DFT results

Q: What does transition-state theory on r2SCAN+rVV10 give for the reaction MoOF4 → MoOF3* + F* on Ru(0001) (clean surface) (1.01 nm² surface unit cell, gas-phase pressure of 10 Pa) (remark: this method missed its lab check on sticking probabilities; a higher saddle may lie on the way; the adsorbed molecule has a nearly broken bond)?
A: The Arrhenius activation energy of the reaction from the adsorbed state at 250 °C is 0.20 eV, the log10 of the pre-exponential factor for the reaction from the adsorbed state in s⁻¹ at 250 °C is 12.8, the common logarithm of the forward reaction rate coefficient (per second, from the adsorbed state) at 250 °C is 10.9 and the log10(forward TOF / s⁻¹) at 250 °C, without the back reaction is 4.2.

Q: What does transition-state theory on optB88-vdW//r2SCAN+rVV10 give for the reaction O-H* + HfCp(NMe2)3 → O-Hf(C5H5)(NMe2)2* + HNMe2 (HfCp(NMe2)3 = (cyclopentadienyl)tris(dimethylamido)hafnium) at a full inhibitor layer of CF3COOH (bound by CF3COOH + OH* → C2O2F3* + H2O; 4.2 per nm²) on amorphous HfO2 with 6.7 OH per nm² (1.19 nm² cell, gas at 10 Pa) (remark: not checked against measurements; an unconfirmed saddle; one patch of a glass that a learned potential made; with estimated vibrations)?
A: The Arrhenius activation energy of the reaction from the adsorbed state at 250 °C is 1.53 eV, the common logarithm of the forward reaction rate coefficient (per second, from the adsorbed state) at 250 °C is -4.1 and the log10 of the reaction probability per impingement at T = 250 °C is -14.8.

Task: estimate the transition-state theory on ωB97M-V//r2SCAN+rVV10 result for the reaction [C2H5O]* + Mo(NtBu)2(NMe2)2 → NMe2* + [C2H5O]Mo(NtBu)2(NMe2) (Mo(NtBu)2(NMe2)2 = bis(tert-butylimido)bis(dimethylamido)molybdenum) at a full inhibitor layer of ethanol (bound by EtOH + OH* → C2H5O* + H2O; 5.4 per nm²) on amorphous Al2O3 with 7.2 OH per nm² (1.11 nm² cell, gas at 10 Pa) (remark: not checked against measurements; crowded by its periodic images; from a constrained structure, not a true saddle; one patch of a glass that a learned potential made; the constraint may raise the top; the products lie above the transition state; the slab has a lower form; with estimated vibrations).
Answer: Arrhenius activation energy of the reaction from the adsorbed state at 250 °C 1.75 eV and common logarithm of the forward reaction rate coefficient (per second, from the adsorbed state) at 250 °C -6.7

Task: estimate the transition-state theory on ωB97M-V//r2SCAN+rVV10 result for the reaction O-H* + RuCpEt(CO)2 → O-Ru(C5H5)(CO)2* + C2H6 (RuCpEt(CO)2 = dicarbonyl(cyclopentadienyl)(ethyl)ruthenium) on a-SiO2 with a surface OH coverage of 4.1 per nm² (1.45 nm² surface unit cell, gas-phase pressure of 10 Pa) (remark: r2SCAN+rVV10 missed its lab check on sticking probabilities; an approximate top, which may be no true saddle; one patch of a glass that a learned potential made; the slab has a lower form).
Answer: Arrhenius activation energy of the reaction from the adsorbed state at 250 °C 0.96 eV, common logarithm of the forward reaction rate coefficient (per second, from the adsorbed state) at 250 °C 4.8, log10 kr (reverse reaction, kr in s⁻¹) at 250 °C -3.8 and log10 of the reaction probability per impingement at T = 250 °C -5.6

Task: estimate the transition-state theory on optB88-vdW//r2SCAN+rVV10 result for the reaction TaCl5 → TaCl4* + Cl* at a full inhibitor layer of aniline (bound by aniline → C6H6N* + ½ H2; 2.0 per nm²) on W(110) (clean surface) (1.48 nm² surface unit cell, gas-phase pressure of 10 Pa) (remark: not checked against measurements; the inhibitors move aside, over an unknown barrier; with estimated vibrations).
Answer: Arrhenius activation energy of the reaction from the adsorbed state at 400 °C 0.29 eV, common logarithm of the forward reaction rate coefficient (per second, from the adsorbed state) at 400 °C 11.0, log10 kr (reverse reaction, kr in s⁻¹) at 400 °C 4.5 and log10 of the reaction probability per impingement at T = 400 °C 0.0

Q: What does transition-state theory on r2SCAN+rVV10 give for the reaction SiMe2Cl2 → SiMe2Cl* + Cl* (SiMe2Cl2 = dichlorodimethylsilane) on clean TiN(100) (1.16 nm² surface unit cell, gas-phase pressure of 10 Pa) (remark: this method missed its lab check on sticking probabilities; a lower path may exist)?
A: The Arrhenius activation energy of the reaction from the adsorbed state at 250 °C is 0.20 eV, the log10 of the pre-exponential factor for the reaction from the adsorbed state in s⁻¹ at 250 °C is 12.8, the common logarithm of the forward reaction rate coefficient (per second, from the adsorbed state) at 250 °C is 10.9, the log10 kr (reverse reaction, kr in s⁻¹) at 250 °C is 9.2 and the log10(forward TOF / s⁻¹) at 250 °C, without the back reaction is 4.3.

Task: estimate the transition-state theory on HSE06-D3(BJ)//r2SCAN+rVV10 result for the reaction Ru(tmm)(CO)3 → Ru(tmm)(CO)2* + CO (Ru(tmm)(CO)3 = tricarbonyl(trimethylenemethane)ruthenium) at a full inhibitor layer of benzotriazole (bound by benzotriazole + NH2* → C6H4N3* + NH3; 3.4 per nm²), less one molecule per cell, on amorphous Si3N4 with surface densities of 4.3 NH2 and 4.3 NH per nm² (1.16 nm² surface unit cell, gas-phase pressure of 10 Pa) (remark: not checked against measurements; an unconfirmed saddle; its edge-sharing tetrahedra may be unusually reactive; one patch of a glass that a learned potential made; the slab has a lower form; with estimated vibrations).
Answer: Arrhenius activation energy of the reaction from the adsorbed state at 250 °C 1.95 eV, common logarithm of the forward reaction rate coefficient (per second, from the adsorbed state) at 250 °C -5.4, log10 kr (reverse reaction, kr in s⁻¹) at 250 °C 5.1 and log10 of the reaction probability per impingement at T = 250 °C -16.8

Task: estimate the transition-state theory on r2SCAN+rVV10 result for the reaction Ru(EtCp)2 → C14H17Ru* + H* (by C-H scission; Ru(EtCp)2 = bis(ethylcyclopentadienyl)ruthenium) at a full inhibitor layer of diethyl sulfide (bound by Et2S → C4H9S* + ½ H2; 2.7 per nm²) on bare Cu(111) (1.48 nm² cell, gas at 10 Pa) (remark: not checked against measurements; an unconfirmed saddle; the inhibitors move aside, over an unknown barrier; with estimated vibrations).
Answer: Arrhenius activation energy of the reaction from the adsorbed state at 250 °C 1.50 eV, log10 of the pre-exponential factor for the reaction from the adsorbed state in s⁻¹ at 250 °C 13.9, common logarithm of the forward reaction rate coefficient (per second, from the adsorbed state) at 250 °C -0.6, log10 kr (reverse reaction, kr in s⁻¹) at 250 °C 6.1 and log10 of the reaction probability per impingement at T = 250 °C -13.6

Q: What does transition-state theory on rev-vdW-DF2//r2SCAN+rVV10 give for the reaction O-H* + Ru(tmm)(CO)3 → O-Ru(CO)3(tmm·H)* (Ru(tmm)(CO)3 = tricarbonyl(trimethylenemethane)ruthenium) at a full inhibitor layer of 3-hexyne (bound by hexyne + H* → C6H11*; 2.7 per nm²) on a-TiO2 with a surface OH coverage of 4.1 per nm² (1.46 nm² surface unit cell, gas-phase pressure of 10 Pa) (remark: not checked against measurements; one patch of a glass that a learned potential made; with estimated vibrations)?
A: The Arrhenius activation energy of the reaction from the adsorbed state at 250 °C is 2.03 eV, the common logarithm of the forward reaction rate coefficient (per second, from the adsorbed state) at 250 °C is -6.9, the log10 kr (reverse reaction, kr in s⁻¹) at 250 °C is 4.2 and the log10(forward TOF / s⁻¹) at 250 °C, without the back reaction is -17.6.

Task: estimate the transition-state theory on r2SCAN+rVV10 result for the reaction O-H* + MoCl5 → O-MoCl4* + HCl at a full inhibitor layer of acetic acid (bound by AcOH + OH* → C2H3O2* + H2O; 4.5 per nm²), less one molecule per cell, on hydroxylated monoclinic ZrO2(-111), with 4.5 bridging OH per nm² (1.33 nm² cell, gas at 10 Pa) (remark: not checked against measurements; an unconfirmed saddle; with estimated vibrations).
Answer: Arrhenius activation energy of the reaction from the adsorbed state at 400 °C 0.55 eV, log10 of the pre-exponential factor for the reaction from the adsorbed state in s⁻¹ at 400 °C 13.6, common logarithm of the forward reaction rate coefficient (per second, from the adsorbed state) at 400 °C 9.5, log10 kr (reverse reaction, kr in s⁻¹) at 400 °C 5.8 and log10 of the reaction probability per impingement at T = 400 °C -1.8

Task: estimate the transition-state theory on rev-vdW-DF2//r2SCAN+rVV10 result for the reaction Ru(tmm)(CO)3 → C7H5O3Ru* + H* (by C-H scission; Ru(tmm)(CO)3 = tricarbonyl(trimethylenemethane)ruthenium) at a full inhibitor layer of acetylacetone (enol) (bound by Hacac → C5H7O2* + ½ H2; 3.3 per nm²), less one molecule per cell, on Mo(110) (clean surface) (1.54 nm² surface unit cell, gas-phase pressure of 10 Pa) (remark: not checked against measurements; with estimated vibrations).
Answer: Arrhenius activation energy of the reaction from the adsorbed state at 250 °C 0.81 eV, common logarithm of the forward reaction rate coefficient (per second, from the adsorbed state) at 250 °C 5.3, log10 kr (reverse reaction, kr in s⁻¹) at 250 °C 2.5 and log10 of the reaction probability per impingement at T = 250 °C -8.5

Q: What does transition-state theory on rev-vdW-DF2//r2SCAN+rVV10 give for the reaction RuEt(CO)2* + H2 → RuH(CO)2* + C2H6 (with further changes of bonds) on Si(100)-(2×1), with one H on each dimer atom, carrying the product of Si-H* + RuCpEt(CO)2 → Si-RuEt(CO)2* + CpH (1.18 nm² cell, gas at 10 Pa) (remark: not checked against measurements; a lower path may exist; includes a rearrangement of the surface)?
A: The Arrhenius activation energy of the reaction from the adsorbed state at 250 °C is 0.71 eV and the common logarithm of the forward reaction rate coefficient (per second, from the adsorbed state) at 250 °C is 6.2.